DFT results

We ran HSE06-D3(BJ)//r2SCAN+rVV10 on the ligand transfer Cl* + CF3COOH → CF3COO* + HCl, which hands CF3COO to a top Ni atom (originally bonded to 5 Cl) on NiCl$_2$ (10$\bar{1}$4) surface (1.44 nm^2 surface supercell) (remark: r2SCAN+rVV10 missed its lab check on barriers; a lower path may exist) and found that its activation barrier (from the adsorbed state) is 1.08 eV, its transition-state energy (relative to the separated reactants) is 0.23 eV, its reverse barrier (from the adsorbed products) is 0.06 eV and its overall barrier (largest rise from any state to a later one, desorption included) is 1.45 eV.
We ran PBEsol on r2SCAN+rVV10 geometries on a proton bound to O at the head-to-tail 90° domain wall on (011) in polar orthorhombic (Pca21) HfO2 (a twin that exchanges b and c, by the operation (a,c,b), charge +1, defect at (0.25, 0.75, 0.25) of the non-polar parent's cell, O site 3-fold in one domain and 4-fold in the other, one defect per 74 Å² of wall, wall moving with oxygen staying in its cation tetrahedron) (remark: not checked against measurements) and found that its barrier for the same area of wall without the defect is 0.079 eV.
We ran scalar-relativistic r2SCAN on a neutral Be atom interacting with a neutral Zn atom in vacuum (lowest state identified, negative values mean the zinc end is negative) and found that its dipole moment (2.4 Å apart) is 0.41 D.
We ran GGA-PBEsol on the 180-degree domain wall on (10$\bar{1}$0) in R3c-phase LiTaO$_3$ (X-wall, c-plane equibiaxial strain of -2%) and found that its wall width 2ξ of a tanh profile is 1.9 Å.
We ran DD-r2SCAN on Cu on Ge's site in diamond-cubic Ge [Fd-3m] (net spin 2 μB at charge -1 and 1 μB at charge -2) (remark: the spin is unsure; depends on the cell's size) and found that its mass-weighted displacement ΔQ between the charge states (-1/-2) is 1.89 amu^½ Å and its largest displacement of an atom between the charge states (-1/-2) is 0.07 Å.
We ran r²SCAN on the S–vacancy pair moving on the Si sublattice in 4H-SiC [No. 186] (path: the lowest for long-range travel within one plane, charge -2) (remark: a rival form or path lies close; not checked against measurements) and found that its lowest principal value of the saddle's elastic dipole less the ground state's orientation average (positive if it expands the crystal) is -6.9 eV, its middle principal value of the saddle's elastic dipole less the ground state's orientation average (positive if it expands the crystal) is -3.8 eV and its highest principal value of the saddle's elastic dipole less the ground state's orientation average (positive if it expands the crystal) is 15.5 eV.
When the reaction Cl* + H* → HCl(g) (recombinative desorption) at the two atoms of one dimer (Ge-Cl and Ge-H) on Si(001)-(2×1) with its surface layer replaced by Ge, otherwise H-covered (periodic surface cell, 2.36 nm²) is calculated with ωB97M-V//r2SCAN+rVV10 with a CCSD(T) cluster correction (remark: r2SCAN+rVV10 missed its lab check on barriers; no saddle was found), the activation barrier is 2.20 eV.
We ran HSE06 on r2SCAN geometries on a Ga atom (bonded to 6 O at 1.89 to 2.28 Å) in amorphous In-Ga mixed oxide with a molar In-to-Ga ratio of 1:2 (non-defective cell, melt-quench realization 2) (remark: such values missed their lab check; a learned potential made the glass; the sign means little, as η is near 1) and found that its quadrupole coupling C_Q of ⁷¹Ga is 13.5 MHz.
When the reaction [C6H15O3Si]* + Ru(tmm)(CO)3 → [C6H15O3Si]Ru(tmm)(CO)2* + CO (Ru(tmm)(CO)3 = tricarbonyl(trimethylenemethane)ruthenium) at a full inhibitor layer of trimethoxy(propyl)silane (bound by Si(nPr)(OMe)3 → SiC6H15O3* + ½ H2; 1.9 per nm²) on bare Ru(0001) (1.57 nm² cell, gas at 10 Pa) is calculated with transition-state theory on r2SCAN+rVV10 (remark: not checked against measurements; an unconfirmed saddle; with estimated vibrations), the log10 of the prefactor of the reaction from the adsorbed state in s⁻¹ (250 °C) is 12.5 and the log10 of the rate constant of the reaction from the adsorbed state in s⁻¹ (250 °C) is -5.6.
We ran transition-state theory on r2SCAN+rVV10 on an isolated Ru adatom on Ta(110) under 1.5% biaxial compressive strain (remark: not checked against measurements) and found that its rate per path of hopping in the easiest direction (25 °C) is 20 s⁻¹, its rate per path of hopping in the easiest direction (100 °C) is 3200 s⁻¹, its rate per path of hopping in the easiest direction (250 °C) is 1e+06 s⁻¹ and its rate per path of hopping in the easiest direction (400 °C) is 2.5e+07 s⁻¹.
When an O atom (bonded to 1 In, 1 Ga and 2 Zn; 2.77 Å from the defect) at an O vacancy (charge 0; the missing O was bonded to 1 In and 3 Zn; nearest metals In at 1.6 Å, Zn at 1.8 Å, Zn at 2.3 Å, Zn at 2.4 Å and Ga at 3.6 Å) in non-crystalline In–Ga–Zn oxide with [In]:[Ga]:[Zn] = 1:1:2 is calculated with LAK on r2SCAN geometries (remark: such values missed their lab check; a learned potential made the glass), the quadrupole coupling C_Q of ¹⁷O is 3.44 MHz.
When the reaction TaCl5(g) + 9 SiH3Cl(g) → TaSi2(s) + 7 SiH2Cl2(g) + 13/2 H2(g) is calculated with CCSD(T) with measured sublimation enthalpies and rev-vdW-DF2's formation energy of the solid, the reaction enthalpy at 298 K is -2.81 eV.
When the NH$_3$ + Cl → NH$_2$ + HCl reaction with all species adsorbed on Mo(111) is calculated with optB88-vdW//rev-vdW-DF2 (remark: the same calculation in rev-vdW-DF2 missed its lab check; freeing the products takes more than this barrier; a reactant or product has no intact minimum), the activation barrier from the separately adsorbed reactants is 1.78 eV.
When the etch reaction SnF4(s) + PMe3(g) → SnF4(PMe3)(g) of SnF$_4$ in its bulk form [I4/mmm] is calculated with r2SCAN+rVV10, the overall reaction energy per atom removed is 0.54 eV.
We ran PBEsol ΔSCF on r2SCAN+rVV10 geometries on a B atom (in BClH2N; bonded to N and Cl, and to N of the surface) of the adsorbed product of the step N-BCl2* + NH3 → N-BCl(NH2)* + HCl (earlier: BCl3 binds at N-H and loses Cl as HCl) on β-Si$_3$N$_4$(0001) surface with 6.0 NH$_2$ and 6.0 NH groups per nm² (coverage 0.67 × 10¹⁴ cm⁻²) (remark: its lab check passed, but had no case like this; the product may have lower forms) and found that its core-level B 1s binding energy (from the vacuum level of the adsorbate-free surface, calibrated to one measured line) is 195.20 eV.
When Cu3Au-type TiPt$_3$ (relaxed using the r2SCAN functional) is calculated with r²SCAN, the ballistic conductance per area (across the (001) plane) is 0.195 ×10¹⁵ S/m², the ballistic conductance per area (across the (110) plane) is 0.210 ×10¹⁵ S/m² and the ballistic conductance per area (across the (111) plane) is 0.213 ×10¹⁵ S/m².
When the aqueous cleavage of the In-N bond of [In(OH)3-NH2]⁻ (a cluster model of InN in an alkali) by H2O2 (keeping its O-O bond) (3 additional explicit H₂O, etchant at 1 mol L⁻¹, path starting with binding of the new group at the metal center) is calculated with ωB97M-V/SMD//B3LYP-D4 (remark: this method missed its lab check; includes the metal's uptake of water; the metal may hold too few waters), the Gibbs energy of the reactant complex relative to the separated reactants (25 °C) is -61.0 kJ/mol, the Gibbs energy of the first transition state relative to the separated reactants (In-O forms and 2 H transfers, 25 °C) is -42.5 kJ/mol, the Gibbs energy of the intermediate relative to the separated reactants (with the bond whole and a new group other than water on the metal, 25 °C) is -62.7 kJ/mol, the Gibbs energy of the second transition state relative to the separated reactants (In-N breaks, 25 °C) is -27.9 kJ/mol and the Gibbs energy of the product complex relative to the separated reactants (25 °C) is -36.8 kJ/mol.
We ran r2SCAN+rVV10 on a surface Ru atom (bonded to H, 6 Al and 4 Ru; 0.1 Å above the adsorbate-free surface's top heavy atom) beside reacted SiH2(NMe2)2 (split into C4H12N2Si (on Al and Ru) and 2 × H (on Ru)) on clean RuAl(110) slab (coverage 1.00 × 10¹⁴ cm⁻²) (remark: other products may be lower) and found that its bond length Ru-H is 1.85 Å, its shortest bond length Ru-Al is 2.57 Å, its longest bond length Ru-Al is 2.63 Å, its shortest bond length Ru-Ru is 2.89 Å and its longest bond length Ru-Ru is 3.03 Å.
When HfO$_2$:Ti (Pca2₁, Ti on 6.25% of cation sites) ((111) film, -3% epitaxial strain, one Hf$_{30}$Ti$_2$O$_{64}$ SQS supercell) is calculated with GGA-PBEsol (remark: not checked against measurements), the mean static permittivity (at fixed strain) is 22.3, the static permittivity normal to the film (at fixed strain) is 24.8, the mean optical permittivity is 5.32, the static permittivity along the long axis a (at fixed strain) is 19.9, the static permittivity along b (at fixed strain) is 24.2 and the static permittivity along the polar axis c (at fixed strain) is 22.8.
When TaCl$_5$ on hydroxylated monoclinic ZrO$_2$($\bar{1}$11) with 4.5 bridging OH per nm² (non-dissociative adsorption, θ = 0.75 nm⁻²) is calculated with RPBE-D3//r2SCAN+rVV10 (remark: not checked against measurements; a bond of the surface opens), the adsorption energy (negative if bound) is -2.41 eV.
We ran RPBE at r2SCAN's lattice on the complex formed by interstitial H and an In vacancy (H$_\text{i}$–V$_\text{In}$) in InGaZnO$_4$ [No. 10] (row-ordered Ga/Zn, charge state -2, Cs symmetry) and found that its bond length H-O (at the defect) is 0.982 Å.
We ran RPBE on r2SCAN geometries on the recoil ejection of H from the surface of H-terminated Si(111) (one H per surface Si) after addition of 2.6 HCl per nm² (T = 0 K, cell area A = 1.15 nm², outward recoil ⊥ surface, H bound to 1 surface Si, height −0.70 Å relative to the topmost atom) (remark: the same calculation in r2SCAN missed its lab check on differences between elements' cohesive energies) and found that its frozen-atom removal energy (to take neutral H far away with every atom frozen) is 3.46 eV.
We ran DD-r2SCAN on a Sb dopant on an Al site (SbAl) in sapphire (Al$_2$O$_3$) (M$_{tot}$ = 1 μ_B at q = +1, M$_{tot}$ = 0 μ_B at q = 0) (remark: one charge is never the lowest (negative U); such barriers missed their lab check, and real ones can be far lower) and found that its classical capture barrier from the configuration-coordinate curves (electron capture at charge +1) is 1.51 eV, its Marcus capture barrier (electron capture at charge +1) is 1.66 eV and its Marcus capture barrier (hole capture at charge 0) is 2.06 eV.
When Br on O's site in α-quartz SiO2 [P3221] (net spin 1 μB at charge 0 and 0 μB at charge -1) is calculated with HISS + one-dimensional multiphonon theory with HSE06 coupling (remark: near or past the s-wave limit, so it only shows fast capture; such values missed their lab check badly, and real capture can be far faster), the direct multiphonon capture cross-section at 300 K (electron capture at charge 0) is 1.3e-13 cm².